r²SCAN ΔSCF gives a Zn atom (with a share of the trapped electrons; neighbours O at 1.92, 1.96 and 2.01 Å; nearest metal In at 2.63 Å; 2.15 Å from the defect) at an O vacancy holding one H (charge -1; as H on metal; the missing O was bonded to 2 In and 1 Zn; nearest metals In at 1.9 Å, Zn at 2.2 Å, In at 2.2 Å, Ga at 3.3 Å and Ga at 3.6 Å) in amorphous InGaZnO4 (remark: not checked against measurements; a learned potential made the glass; it may ionize in a larger cell; metals trap two of the electrons, and in HSE06 such forms are almost never as stable as charge +1; includes a lasting rearrangement of the glass; without the cell's charged background, about 0.2 eV higher per unit of positive charge) a Zn 2p chemical shift in binding energy, referenced to the average of all Zn sites in the defect-free film of -0.49 eV.
r²SCAN ΔSCF predicts that a Zn atom (with a share of the trapped electrons; neighbours O at 1.95, 2.04 and 2.11 Å; nearest metal Zn at 2.48 Å; 1.89 Å from the defect) at an O vacancy holding one H (charge -1; as H on metal; the missing O was bonded to 1 In and 3 Zn; nearest metals Zn at 1.9 Å, Zn at 2.0 Å, Zn at 2.1 Å, In at 2.1 Å and Zn at 3.0 Å) in amorphous indium-zinc oxide (1:3 In:Zn) (remark: not checked against measurements; a learned potential made the glass; it may ionize in a larger cell; metals trap two of the electrons, and in HSE06 such forms are almost never as stable as charge +1; without the cell's charged background, about 0.2 eV higher per unit of positive charge) has a Zn 2p chemical shift in binding energy, referenced to the average of all Zn sites in the defect-free film of -0.04 eV.